a-InGaZnO4 obtained at a quenching rate of 3 K ps⁻¹, O atom (bonded to 3 In and 1 Ga; to 2 In and 1 Ga without the defect; 3.62 Å from the defect) at an O vacancy (charge 0; the missing O was bonded to 2 Ga and 1 Zn; nearest metals Zn at 1.4 Å, Ga at 1.6 Å, Ga at 2.6 Å, Ga at 3.2 Å and Zn at 3.5 Å) by DFT-r2SCAN (remark: such values missed their lab check; a learned potential made the glass) => ¹⁷O NMR quadrupolar coupling parameter C_Q 3.73 MHz, quadrupolar asymmetry 0.51